Computed values

crystal, symmetry, theory, result
InNaP₂S₆, "Fdd2, #43", r2SCAN+rVV10, mean atoms-in-molecules (AIM) charge on Na 0.87 e; mean atoms-in-molecules (AIM) charge on In 1.46 e; mean atoms-in-molecules (AIM) charge on P 1.31 e; mean atoms-in-molecules (AIM) charge on S -0.82 e
Sc2Ru3Al2, C2/m, r2SCAN meta-GGA, mean atoms-in-molecules (AIM) charge on Sc 1.52 e; mean atoms-in-molecules (AIM) charge on Ru -1.88 e; mean atoms-in-molecules (AIM) charge on Al 1.30 e
Ni₃Zr₂As₃, "Pnma, #62", r2SCAN meta-GGA, mean atoms-in-molecules (AIM) charge on Zr 1.68 e; mean atoms-in-molecules (AIM) charge on Ni -0.12 e; mean atoms-in-molecules (AIM) charge on As -1.00 e
CuPd₃Sb₈, "R3̄, #148", r2SCAN meta-GGA, mean atoms-in-molecules (AIM) charge on Pd -0.54 e; mean atoms-in-molecules (AIM) charge on Cu -0.12 e; mean atoms-in-molecules (AIM) charge on Sb 0.22 e